Computed values

Crystal	Space group	Case	Functional	Remark	Highest stable charge state [e]
In4AsP3	P-43m	interstitial Cr, an ordered alloy	DD-RSH-CAM	a lower state may be missing; a charge may not be stable; a further charge may be stable; this method missed its lab check	2